the gas-phase protolysis Nb(NH2)3Cl2 + NH3 → Nb(NH2)4Cl + HCl by collision-limit rate theory on PBE0-D3(BJ)//ωB97X-D3(BJ) (remark: the same calculation in ωB97M-V missed its lab check on rates; no saddle was found, and the real rate may be far lower; a second search found a slower path, over a saddle) -> upper limit to log₁₀ k at 100 °C (high-pressure limit, k in cm³ molecule⁻¹ s⁻¹) -19.4, upper limit to log₁₀ k at 200 °C (high-pressure limit, k in cm³ molecule⁻¹ s⁻¹) -17.4, upper limit to log₁₀ k at 300 °C (high-pressure limit, k in cm³ molecule⁻¹ s⁻¹) -16.0, upper limit to log₁₀ k at 400 °C (high-pressure limit, k in cm³ molecule⁻¹ s⁻¹) -15.0
gas-phase ligand exchange Ir(EtCp)(cod) + AlCl3 → Ir(cod)Cl + Al(EtCp)Cl2, cod: 1,5-cyclooctadiene by collision-limit rate theory on r²SCAN-D4//ωB97X-D3(BJ) (remark: not checked against measurements; no saddle was found, and the real rate may be far lower; one step's saddle wasn't found in DFT) -> upper limit to log₁₀ k at 100 °C (high-pressure limit, k in cm³ molecule⁻¹ s⁻¹) -27.5, upper limit to log₁₀ k at 200 °C (high-pressure limit, k in cm³ molecule⁻¹ s⁻¹) -23.3, upper limit to log₁₀ k at 300 °C (high-pressure limit, k in cm³ molecule⁻¹ s⁻¹) -20.5, upper limit to log₁₀ k at 400 °C (high-pressure limit, k in cm³ molecule⁻¹ s⁻¹) -18.6
gas-phase CoCl2 + (CH3)2NNH2 ⟶ Co(CH3N(CH3)NH)Cl + HCl by collision-limit rate theory on PW6B95-D3(BJ)//ωB97X-D3(BJ) (remark: the same calculation in ωB97M-V missed its lab check on rates; no saddle was found, and the real rate may be far lower; the pair may be trapped as a complex) -> upper limit to log₁₀ k at 100 °C (high-pressure limit, k in cm³ molecule⁻¹ s⁻¹) -18.0, upper limit to log₁₀ k at 200 °C (high-pressure limit, k in cm³ molecule⁻¹ s⁻¹) -16.1, upper limit to log₁₀ k at 300 °C (high-pressure limit, k in cm³ molecule⁻¹ s⁻¹) -14.9, upper limit to log₁₀ k at 400 °C (high-pressure limit, k in cm³ molecule⁻¹ s⁻¹) -14.0
gas-phase ligand-exchange reaction HfHF$_{3}$ + AlH$_{3}$ → HfH$_{2}$F$_{2}$ + AlH$_{2}$F by collision-limit rate theory on ωB97M-V//ωB97X-D3(BJ) (remark: not checked against measurements; no saddle was found, and the real rate may be far lower; the pair may be trapped as a complex) -> upper limit to log₁₀ k at 100 °C (high-pressure limit, k in cm³ molecule⁻¹ s⁻¹) -14.4, upper limit to log₁₀ k at 200 °C (high-pressure limit, k in cm³ molecule⁻¹ s⁻¹) -13.2, upper limit to log₁₀ k at 300 °C (high-pressure limit, k in cm³ molecule⁻¹ s⁻¹) -12.3, upper limit to log₁₀ k at 400 °C (high-pressure limit, k in cm³ molecule⁻¹ s⁻¹) -11.7
gas-phase ligand exchange TiHCpCl2 + AlH3 → TiH2CpCl + AlH2Cl by collision-limit rate theory on CCSD(T)//ωB97X-D3(BJ) (remark: not checked against measurements; no saddle was found, and the real rate may be far lower; the pair may be trapped as a complex) -> upper limit to log₁₀ k at 100 °C (high-pressure limit, k in cm³ molecule⁻¹ s⁻¹) -13.0, upper limit to log₁₀ k at 200 °C (high-pressure limit, k in cm³ molecule⁻¹ s⁻¹) -12.0, upper limit to log₁₀ k at 300 °C (high-pressure limit, k in cm³ molecule⁻¹ s⁻¹) -11.3, upper limit to log₁₀ k at 400 °C (high-pressure limit, k in cm³ molecule⁻¹ s⁻¹) -10.8
gas-phase formation of TiH$_{3}$Br and HBr from TiH$_{2}$Br$_{2}$ and H$_{2}$ by protonolysis by collision-limit rate theory on CCSD(T)//ωB97X-D3(BJ) (remark: the same calculation in ωB97M-V missed its lab check on rates; no saddle was found, and the real rate may be far lower) -> upper limit to log₁₀ k at 100 °C (high-pressure limit, k in cm³ molecule⁻¹ s⁻¹) -37.2, upper limit to log₁₀ k at 200 °C (high-pressure limit, k in cm³ molecule⁻¹ s⁻¹) -31.1, upper limit to log₁₀ k at 300 °C (high-pressure limit, k in cm³ molecule⁻¹ s⁻¹) -27.1, upper limit to log₁₀ k at 400 °C (high-pressure limit, k in cm³ molecule⁻¹ s⁻¹) -24.2
gas-phase formation of Ta(CH$_{3}$O)$_{4}$(HCOO) and CH$_{3}$OH from Ta(CH$_{3}$O)$_{5}$ and HCOOH by protonolysis by collision theory for hard spheres 5 Å across (remark: not checked against measurements; no saddle was found, and the real rate may be far lower) -> upper limit to log₁₀ k at 100 °C (high-pressure limit, k in cm³ molecule⁻¹ s⁻¹) -9.5, upper limit to log₁₀ k at 200 °C (high-pressure limit, k in cm³ molecule⁻¹ s⁻¹) -9.4, upper limit to log₁₀ k at 300 °C (high-pressure limit, k in cm³ molecule⁻¹ s⁻¹) -9.4, upper limit to log₁₀ k at 400 °C (high-pressure limit, k in cm³ molecule⁻¹ s⁻¹) -9.3
gas-phase ligand-exchange reaction TaH$_{3}$Cl$_{2}$ + BH$_{3}$ → TaH$_{4}$Cl + BH$_{2}$Cl by collision-limit rate theory on PW6B95-D3(BJ)//ωB97X-D3(BJ) (remark: not checked against measurements; no saddle was found, and the real rate may be far lower; the pair may be trapped as a complex) -> upper limit to log₁₀ k at 100 °C (high-pressure limit, k in cm³ molecule⁻¹ s⁻¹) -23.5, upper limit to log₁₀ k at 200 °C (high-pressure limit, k in cm³ molecule⁻¹ s⁻¹) -20.2, upper limit to log₁₀ k at 300 °C (high-pressure limit, k in cm³ molecule⁻¹ s⁻¹) -18.1, upper limit to log₁₀ k at 400 °C (high-pressure limit, k in cm³ molecule⁻¹ s⁻¹) -16.6